Calculated properties

Ba₂TiTaO₆ in P4/mmm, +1.12% [100]/[001] shear strain
functional: DFT-r2SCAN
D(E) averaged from about 0.2 eV below to about 0.2 eV above EF: 0.233 states/eV per atom
energy difference ΔE with respect to the unstrained lattice: 0.551 meV/atom
τ_shear: 1.198 GPa

ZrWSi₂ in P6̄m2
functional: DFT (LDA)
D(E) averaged from about 0.2 eV below to about 0.2 eV above EF: 0.732 states/eV per atom
avg. Fermi velocity vF: 4.118 10⁵ m/s

Al₃As₂Sb in I4̄m2
functional: DFT-PBEsol
remark: doubtful
ε∞ (isotropic average): 10.72
static refractive index n(0) averaged over directions: 3.274

YSb in Fm3̄m, constrained to the YAs lattice
functional: PET-OMat-S (machine-learned potential)
remark: without LO-TO splitting
highest optical phonon frequency at Γ: 221 1/cm

ordered GeS₀.₂Se₀.₂Te₀.₆ in Cm, +1% axial strain in the [010] direction
functional: DFT-PBE
effective mass of electrons: 0.19 mₑ

TaW₇ in Cmmm
functional: r2SCAN+SOC
D(E) averaged from about 0.2 eV below to about 0.2 eV above EF: 0.357 states/eV per atom

ordered VW₀.₅Mo₀.₅S₄ in P6̄m2
functional: DFT-r2SCAN
D(E) averaged from about 0.4 eV below to about 0.4 eV above EF: 0.150 states/eV per atom
spin polarisation near the Fermi level: -34.97 %
largest single-site spin moment (m_max): 0.934 μ_B

β-SnS, +2.4% axial strain in the [001] direction
functional: DFT (LDA)
calculated lowest direct bandgap: 0.590 eV
observed: unstrained SnS (orthorhombic, Pnma): smallest direct gap = 1.3 eV (bulk)